{"compound": "trigonal GaAlNAs", "space_group": "P3m1", "system": "(0001) plane strained biaxially by -2%", "method": "DFT-r2SCAN", "lattice constant a [Å]": 3.511, "lattice constant c [Å]": 6.006, "density [g/cm³]": 4.808, "mean distance to the nearest neighbour [Å]": 2.046, "shortest distance from N to its first shell of neighbours [Å]": 1.876, "longest distance from N to its first shell of neighbours [Å]": 1.876}
{"compound": "monoclinic Sr₄RuIrO₈", "space_group": "C2/m", "system": "(010) plane strained biaxially by -1%", "method": "DFT-PBEsol", "volume [Å³ per atom]": 13.4}
{"compound": "Sr2ZnN2", "space_group": "I4/mmm", "method": "GW (G0W0 from PBE)", "calculated smallest direct gap [eV]": 1.680}
{"compound": "Li2ScAsS4", "space_group": "C2/m", "method": "DFT (LDA)", "remark": "doubtful: it includes the strain energy of another functional's geometry", "formation energy [eV per atom]": -1.32}